compound	symmetry	theory	result
CaIr4In2Sn4	I-42m	r2SCAN	first-neighbor distance r(Ir–Sn) 2.57 Å; first-neighbor distance r(Ir–In) 2.72 Å; first-neighbor distance r(Ca–Sn) 3.36 Å
lithium thallium magnesium chloride (Li₃Tl₃MgCl₈)	R3̄m	r2SCAN+rVV10	first-neighbor distance r(Mg–Cl) 2.52 Å; first-neighbor distance r(Li–Cl) 2.57 Å; first-neighbor distance r(Tl–Cl) 3.14 Å
zinc indium gallium oxide (Zn₂InGaO₅)	P6₃/mmc	r2SCAN	first-neighbor distance r(Ga–O) 1.91 Å; first-neighbor distance r(Zn–O) 1.96 Å; first-neighbor distance r(In–O) 2.19 Å
Sr2Pd3AuAl4	P-4m2	r2SCAN	first-neighbor distance r(Pd–Al) 2.56 Å; first-neighbor distance r(Au–Al) 2.57 Å; first-neighbor distance r(Sr–Pd) 3.36 Å